o-HfO2 (space group Pca2_1, #29), Ti_Hf, spin-1/2 center with charge +1 and roughly C1 symmetry
functional: HSE06 hybrid DFT
remark: a lower, rearranged state exists; the electron may be partly the host's own
spin population summed over all Hf atoms: -0.02 electrons
spin population summed over all O atoms: 1.06 electrons
spin population summed over all Ti atoms: -0.04 electrons